r2SCAN meta-GGA predicts that Zr$_{3}$Si (#62) has a mean imaginary part of the interband dielectric function from 800 to 2500 nm of 38.
r2SCAN+rVV10 predicts that Ta$_{2}$TeSe$_{2}$ (#12) has a mean imaginary part of the interband dielectric function from 800 to 2500 nm of 13.